- SiSn (space group P-3m1): TPSS (remark: doubtful) density of states within about 0.2 eV of the Fermi level 0.280 states/eV per atom
- MoC2 (space group P6222): LDA density of states within about 0.2 eV of the Fermi level 0.335 states/eV per atom
- AgInCuSn (space group Pm), uniaxially strained by -3% along [001]: LDA density of states within about 0.2 eV of the Fermi level 0.342 states/eV per atom
- MoSnS4 (space group Cmmm): LAK density of states within about 0.2 eV of the Fermi level 0.428 states/eV per atom
- ZrSi2 (space group I4/mmm): PBE density of states within about 0.2 eV of the Fermi level 0.806 states/eV per atom, mean Fermi velocity 4.572 10⁵ m/s, energy relative to the Cmcm structure 272.4 meV/atom
- ZrN (space group P63/mmc), ε_biax = -4.5% in the (0001) plane, all other strains zero: PBEsol density of states within about 0.2 eV of the Fermi level 0.275 states/eV per atom, energy relative to the unstrained cell 107.5 meV/atom, mean in-plane stress, positive in tension -35.15 GPa
- Co2PdGe (space group Fm-3m): PBEsol density of states within about 0.2 eV of the Fermi level 1.133 states/eV per atom, mean Fermi velocity 2.684 10⁵ m/s, spin polarisation near the Fermi level -57.95 %, largest spin moment on one atom 1.193 μB
- NiCuAl (space group P3m1): WC density of states within about 0.2 eV of the Fermi level 0.457 states/eV per atom
- Ba2PbSnO6 (space group P4/mmm), -3% biaxial strain in the (001) plane: PBE (remark: doubtful) density of states within about 0.2 eV of the Fermi level 0.050 states/eV per atom
- EuAgBi (space group P63/mmc), +3% biaxial strain in the (0001) plane, other dimensions held: PBE (remark: doubtful) density of states within about 0.2 eV of the Fermi level 0.158 states/eV per atom, spin polarisation near the Fermi level 41.98 %
- Sc2PBr3 (space group P4/mmm): BLYP density of states within about 0.2 eV of the Fermi level 0.428 states/eV per atom, shear modulus (Hill average) 29.31 GPa, Young's modulus (Hill average) 73.78 GPa, elastic constant C11 106.0 GPa, elastic constant C12 27.26 GPa, elastic constant C13 12.05 GPa
- HfTa2ZrSi4 (space group Pmm2): r2SCAN density of states within about 0.2 eV of the Fermi level 0.396 states/eV per atom
- HfTaC2 (space group P-4m2), +2% equibiaxial strain in (100): PBEsol density of states within about 0.2 eV of the Fermi level 0.338 states/eV per atom, mean Fermi velocity 5.853 10⁵ m/s, energy relative to the unstrained cell 11.82 meV/atom, mean in-plane stress, positive in tension 6.560 GPa
- GeSnC (space group P3m1): r2SCAN density of states within about 0.2 eV of the Fermi level 0.364 states/eV per atom
- AuZnGa (space group F-43m): LDA density of states within about 0.2 eV of the Fermi level 0.324 states/eV per atom, mean Fermi velocity 12.36 10⁵ m/s, shear modulus (Hill average) 10.82 GPa, Young's modulus (Hill average) 31.43 GPa, elastic constant C11 117.6 GPa, elastic constant C12 106.0 GPa
- SnGaSbS4 (space group I-4m2): PBEsol density of states within about 0.2 eV of the Fermi level 0.238 states/eV per atom
- CuSn3O4 (space group P4mm): PBE+D3(BJ) density of states within about 0.2 eV of the Fermi level 0.216 states/eV per atom
- Pt3Pd3Si2 (space group Pmmm): LDA density of states within about 0.2 eV of the Fermi level 0.326 states/eV per atom
- AgCoNiAl3 (space group P3m1): PBEsol density of states within about 0.2 eV of the Fermi level 0.454 states/eV per atom
- Si2GeSn (space group P3m1), uniaxially strained by +1.5% along [11-20]: PBE density of states within about 0.2 eV of the Fermi level 0.051 states/eV per atom
- SnGe5 (space group I-4m2): PBEsol density of states within about 0.2 eV of the Fermi level 0.047 states/eV per atom
- Ag2CuSn (space group Pm), uniaxial ε_[010] = +3.6%, ε⊥ = 0: LDA density of states within about 0.2 eV of the Fermi level 0.295 states/eV per atom
- YP (space group Fm-3m): r2SCAN density of states within about 0.2 eV of the Fermi level 0.074 states/eV per atom, shear modulus (Hill average) 64.51 GPa, Young's modulus (Hill average) 156.3 GPa, elastic constant C11 207.9 GPa, elastic constant C12 31.34 GPa, elastic constant C44 52.18 GPa
- V3Mo (space group Fm-3m): PBEsol density of states within about 0.2 eV of the Fermi level 1.392 states/eV per atom, mean Fermi velocity 4.267 10⁵ m/s
- Ni3Ag3Sn2 (space group P4mm), at 10 GPa: r2SCAN density of states within about 0.2 eV of the Fermi level 0.412 states/eV per atom
- ZrTaC2 (space group P4/mmm): rSCAN density of states within about 0.2 eV of the Fermi level 0.268 states/eV per atom, mean Fermi velocity 7.949 10⁵ m/s
- GaAl (space group Cm): AM05 density of states within about 0.2 eV of the Fermi level 0.383 states/eV per atom
- Si2CGe (space group Cm), +1% equibiaxial strain in (010): PBEsol (remark: doubtful: the k-mesh, or the interpolation on it, may be too coarse) density of states within about 0.2 eV of the Fermi level 0.148 states/eV per atom
- OsFeSb3As (space group Pm), uniaxially strained by -1.5% along [010]: r2SCAN (remark: doubtful) density of states within about 0.2 eV of the Fermi level 0.071 states/eV per atom
- HfNiGeSi (space group Pmn21), ε_biax = +2.4% in the (010) plane, all other strains zero: PBEsol density of states within about 0.2 eV of the Fermi level 0.390 states/eV per atom, energy relative to the unstrained cell 15.14 meV/atom, mean in-plane stress, positive in tension 6.522 GPa
- Zr2VTiSe8, 2D form: PBEsol (remark: doubtful) density of states within about 0.2 eV of the Fermi level 0.395 states/eV per atom
- Pt5Rh3 (space group I4/mmm): LDA density of states within about 0.2 eV of the Fermi level 1.705 states/eV per atom